Computed values

hP16-tungsten triboride; r²SCAN; color coordinate L*: 72; CIE 1976 a* coordinate: 6; CIELAB b* (+ yellow, − blue): 2; C* value in CIELAB color space: 6
Br₂F₂GeTl₂ (space group I4/mmm); r2SCAN + spin-orbit coupling; spin splitting ΔEVB: 0.00 meV; linear spin-splitting coefficient for holes: 0.00 eV Å; conduction band spin-splitting energy: 0.00 meV; linear spin-splitting coefficient of the conduction band: 0.00 eV Å
CsCaPmCl6 (space group P-31c); r2SCAN+rVV10; energy spacing of the two uppermost valence bands: 0.00 eV
RhSb₂Zr₆ (space group P6̄2m); r²SCAN; 450 nm reflectance: 47 %; 550 nm reflectance: 54 %; 633 nm reflectance: 54 %; 650 nm reflectance: 54 %